formula  space group  theory  remark  result
Sr2HoReO6  Fm-3m  r2SCAN  -  plasma frequency ωp 2.03 eV; square root of the mean-square Fermi velocity 2.62 ×10⁵ m/s; electrical resistivity times electron MFP 32.5 ×10⁻¹⁶ Ω m²; spin polarisation of the current 100 %
Hf6ZnAl2  P-62m  r2SCAN  -  interband contribution to ε2 at 0.5 eV 36; interband contribution to ε2 at 0.75 eV 21; interband contribution to ε2 at 1 eV 19; interband contribution to ε2 at 1.25 eV 20; interband contribution to ε2 at 1.5 eV 21; interband contribution to ε2 at 2 eV 23
Y2Pt2Si3  Cmcm  r2SCAN  -  G-modulus 82.5 GPa; E 207 GPa; Poisson's ratio ν 0.26; volumetric mass density 8.62 g/cc; bulk modulus (K) 140 GPa; elastic anisotropy index Aᵁ 0.08
Sc8CTe4S3  R-3m  r2SCAN  metallic, and in good metals electrons carry most of the heat  bulk/shear modulus ratio 1.47; longitudinal wave velocity 5.80 km/s; sound velocity vT (shear mode) 3.46 km/s; mean sound speed 3.83 km/s; Debye temp. 416 K; minimum lattice thermal conductivity 0.94 W/(m K)
Nb3CoAl3Si2  P-62m  r2SCAN  -  worst-axis resistivity scaling figure of merit ρ0 × λ 31.6 ×10⁻¹⁶ Ω m²
Ba2Sc2O5  C2/c  r2SCAN  -  elastic stiffness C46 7.5 GPa
Zr6CoZn  I4/mmm  r2SCAN  -  bulk modulus 103 GPa
Li2HfF6  P-31m  r2SCAN  -  average QTAIM charge of Li 0.92 e; average QTAIM charge of Hf 2.93 e; average QTAIM charge of F -0.80 e